Calculated properties

Q: What does HSE06 give for Sn_{Co} in AgCoF4 (Cmmm, No. 65) (1 in 4) (remark: not the ground state)?
A: The cell spin magnetic moment is 11 Bohr magnetons and the largest atomic spin magnetic moment is 3.256 Bohr magnetons.

Task: estimate the r2SCAN result for neutral V_{Ti} (site 3 of 3) in SrTi2O5 (C2, No. 5) (48-atom cell) (remark: doubtful: the cell isn't fully relaxed).
Answer: cell spin magnetic moment 4 Bohr magnetons and largest atomic spin magnetic moment 0.809 Bohr magnetons